Simulation summary

When a Nb$_\text{Si}$ center in beta-yttrium disilicate (C2/m) (1 in 6) is calculated with DFT-PBEsol, the total spin magnetic moment of the cell is 1 Bohr magnetons.
When a V$_\text{F}^{×}$ center (site 3 of 6) in Bi$_2$BaF$_{12}$ (P$\bar{1}$) (30-atom cell) is calculated with SCAN+rVV10, the total spin magnetic moment of the cell is 1 Bohr magnetons and the maximum site-projected spin moment is 0.242 Bohr magnetons.
We ran DFT-PBEsol on a Te$_\text{I}$ center in NaH$_4$O$_2$I (P$\bar{1}$) (1 in 6) and found that its total spin magnetic moment of the cell is 1 Bohr magnetons and its maximum site-projected spin moment is 0.351 Bohr magnetons.
When a Pb$_\text{In}$ center in GaInO$_3$ II (16.7% Pb) is calculated with hybrid DFT (HSE06) (remark: doubtful), the total spin magnetic moment of the cell is 0.500 Bohr magnetons and the maximum site-projected spin moment is 0.167 Bohr magnetons.